formula  symmetry  system  functional  remark  log₁₀(N_vac/N_host) for a trapped O fraction of 0.5 at T = 100 °C  log₁₀(N_vac/N_host) for a trapped O fraction of 0.5 at T = 400 °C  log₁₀(N_vac/N_host) for a trapped O fraction of 0.5 at T = 800 °C
TiC  No. 225  oxygen trapped by the carbon vacancy  RPBE on rescaled r2SCAN geometries  not checked against measurements  -47.5  -26.1  -16.2